C9H10HoN3O9 (space group P-1) by r2SCAN+rVV10 => smallest carbon–carbon separation d_min 1.38 Å, nearest-neighbour bond length d(Ho–O) 2.22 Å